SrIn2Bi (space group Pmmn), (001) surface, 15.2 Å film by rev-vdW-DF2 (remark: doubtful: it includes the strain energy of another functional's geometry) => surface energy 0.6 J/m²
ordered Cs$_{0.2}$Rb$_{0.8}$Br (space group I4/mmm, #139), (110) slab, film 10.4 angstroms in thickness by PET-OMat-S (machine-learned potential) => surface energy 0.1 J/m²
RbBeI$_{3}$ (space group C2/m, #12), (001) slab, film 12.0 angstroms in thickness by PET-OMAD-S (machine-learned potential) => surface energy 0.0 J/m²
Cs$_{2}$CaClI$_{3}$ (space group Immm, #71), (010) slab, film 15.1 angstroms in thickness by HSE06 => surface energy 0.1 J/m²
Zr$_{2}$Ge (space group P4/nmm, #129), (001) slab, film 7.7 angstroms in thickness by PBEsol => surface energy 1.9 J/m²
ZrSnO4 (space group C2/c), (110) surface, 9.2 Å film by r2SCAN+rVV10 (remark: doubtful: it includes the strain energy of another functional's geometry) => surface energy 1.7 J/m²
Hf$_{5}$Rh$_{4}$Zn (space group P4/mmm, #123), (110) slab, film 9.3 angstroms in thickness by HSE06 (remark: doubtful: it includes the strain energy of another functional's geometry) => surface energy 1.6 J/m²
Fe$_{2}$PdAl$_{2}$B$_{2}$ (space group Cmmm, #65), (100) slab, film 4.3 angstroms in thickness by PET-OMat-S (machine-learned potential) => surface energy 2.4 J/m²